DFT results

With DFT-PBEsol, we obtain for CrCo7 (P4/mmm, tetragonal) (biaxially strained by +3% in the (001) plane, cell otherwise fixed) (remark: doubtful) a near-Fermi-level density of states (DOS, window half-width ≈ 0.2 eV) of 1.242 states/eV per atom, a spin polarization near EF of -67.63 %, a maximum atom-resolved spin moment of 1.834 μB, an elastic strain energy of 27.25 meV per atom and an average of the two in-plane principal stresses (tension taken as positive) of 12.92 GPa.
With DFT-r2SCAN, we obtain for Ni2AuZn (I4/mmm, tetragonal) (biaxially strained by -2.25% in the (001) plane, cell otherwise fixed) (remark: doubtful: the average over energy may be far from the value at the Fermi level itself, and can even change the other way) a near-Fermi-level density of states (DOS, window half-width ≈ 0.2 eV) of 0.792 states/eV per atom.